DFT results

When InAl5Se5S (space group Cm) is calculated with LDA (remark: doubtful), the CBM effective mass is 0.43 m_e.
When an isolated sheet of CdI2-type silicon(IV) sulfide (space group P-3m1, no. 164) (1 layer) is calculated with LDA, the CBM effective mass is 0.26 m_e.
We ran r2SCAN on monoclinic Ag2S5Sr2Zr (space group C2/m, no. 12) and found that its CBM effective mass is 0.50 m_e.
We ran rMS-RPBEl on orthorhombic AgAuBa2Te6Y2 (space group Amm2, no. 38) and found that its CBM effective mass is 0.68 m_e.
When rhombohedral LiSe2V (space group R3m, no. 160) is calculated with LDA (remark: doubtful), the CBM effective mass is 0.94 m_e.
We ran TPSS on In2S3 (space group Cm) and found that its CBM effective mass is 0.43 m_e.
When triclinic Al3As8GaSr6 (space group P1, no. 1) is calculated with r2SCAN, the CBM effective mass is 0.45 m_e.
We ran vdW-DF2 on trigonal CoLaO6Po (space group P312, no. 149) and found that its CBM effective mass is 1.32 m_e.
When monoclinic Al5As5InP (space group Cm, no. 8) is calculated with r2SCAN (remark: doubtful), the CBM effective mass is 0.32 m_e.
When monoclinic S2Sb6Se6Te (space group Cm, no. 8) is calculated with r2SCAN+D3(BJ), the CBM effective mass is 0.16 m_e.
When BaSr3Mg2S4Br4 (space group Amm2) is calculated with r2SCAN (remark: doubtful), the CBM effective mass is 0.42 m_e.
We ran r2SCAN on LaTaN2O (space group P21/m) and found that its CBM effective mass is 0.70 m_e.
When an isolated sheet of monoclinic ditin trioxide (space group C2/m, no. 12) (2 layers) is calculated with LDA, the CBM effective mass is 0.50 m_e.
We ran PBEsol on monoclinic Bi2FInO4 (space group C2/m, no. 12) and found that its CBM effective mass is 0.47 m_e.
When cubic strontium hexafluorogermanate (space group Fm-3m, no. 225) is calculated with HISS, the CBM effective mass is 0.61 m_e.
We ran sX-LDA on orthorhombic Cu2O3Si (space group Cmc21, no. 36) and found that its CBM effective mass is 0.58 m_e.
When Na3H2I (space group Immm) is calculated with TASK, the CBM effective mass is 0.50 m_e.
We ran r2SCAN on monoclinic BiS3Sb (space group C2/m, no. 12) and found that its CBM effective mass is 0.24 m_e.
When orthorhombic AsCa2MgSb (space group Cmc21, no. 36) is calculated with r2SCAN, the CBM effective mass is 0.33 m_e.
We ran MS2 on rhombohedral As3O12SbSc4 (space group R3m, no. 160) and found that its CBM effective mass is 0.92 m_e.
When a sheet of MgTeMoO6 (space group P21212) (2 layers) is calculated with r2SCAN, the CBM effective mass is 1.16 m_e.
When a sheet of CoSI (space group C2/m) (2 layers) is calculated with rev-vdW-DF2 (remark: doubtful), the CBM effective mass is 0.41 m_e.
When CdZn4S4Se (space group I-4m2) is calculated with r2SCAN, the CBM effective mass is 0.17 m_e.
When triclinic In3S4Se2Y3 (space group P1, no. 1) is calculated with vdW-DF3-opt2 (remark: doubtful), the CBM effective mass is 0.46 m_e.
We ran PBEsol on orthorhombic HgS3Zn2 (space group Fdd2, no. 43) and found that its CBM effective mass is 0.11 m_e.
When tetragonal Br8NiPtTl4 (space group I4/mmm, no. 139) is calculated with HSE06, the CBM effective mass is 0.81 m_e.
When an isolated sheet of monoclinic Mo2S2SeTe (space group Pm, no. 6) (1 layer) is calculated with r2SCAN+D3(BJ), the CBM effective mass is 0.55 m_e.
We ran N12 on tetragonal HfMoO4 (space group I41/amd, no. 141) and found that its CBM effective mass is 0.95 m_e.
When rhombohedral InPSZn (space group R3m, no. 160) is calculated with r2SCAN+D3(BJ), the CBM effective mass is 0.15 m_e.
We ran PBEsol on cubic Cl6Cs2FeLi (space group Fm-3m, no. 225) (remark: not the ground state; doubtful) and found that its CBM effective mass is 2.66 m_e.
We ran r2SCAN+D3(BJ)-ATM on MgCd3Se4 (space group P-43m) and found that its CBM effective mass is 0.14 m_e.
When Mg4Zn4Te3Se5 (space group P1) is calculated with mBJ, the CBM effective mass is 0.23 m_e.